DFT results

C10H20CuN2O4 (P1) by r²SCAN+rVV10 shifted to the HSE06 gap => refractive index at long wavelengths 1.61, electronic permittivity 2.58, refractive index at 589 nm 1.62, birefringence at long wavelengths 0.140, birefringence at 589 nm 0.151, Abbe number 61
tetragonal InNi6Nb (P4/mmm) by r2SCAN => quadrupole coupling size (In) 19.2 MHz, highest NQR line (In) 3.20 MHz
cubic IrMoTa2 (Fm-3m) by r2SCAN => mean Bader charge (Ta) 1.17 e, mean Bader charge (Mo) -0.38 e, mean Bader charge (Ir) -1.96 e
BaCaAg4In2 (R-3m) by r2SCAN => colour CIELAB (L*) 82, colour CIELAB (a*) 5, colour CIELAB (b*) 11, colour CIELAB (C*) 12
LaPu2F11 (Ibam) by r²SCAN+U => energy of formation -4.02 eV/atom
orthorhombic GeTe2F12 (Pnnm) by r2SCAN => elastic constant (C44) 8.2 GPa, elastic constant (C55) 2.6 GPa, elastic constant (C66) 14.3 GPa
orthorhombic ZrNiTe2 (Cmce) by r²SCAN+rVV10 => absorption of a small sphere in water (400 to 700 nm) 12 μm²/μm³, absorption of a small sphere in water (700 to 1350 nm) 5.5 μm²/μm³
monoclinic C9H14BrNO (Cc) by r²SCAN+rVV10 => energy above hull 224 meV/atom, cohesive energy 4.41 eV/atom, density 1.76 g/cm³